First-principles data

Task: estimate the DFT-r2SCAN result for Co3Ru [P-6m2].
Answer: mean phonon frequency (Co) 184 cm-1 and mean phonon frequency (Ru) 189 cm-1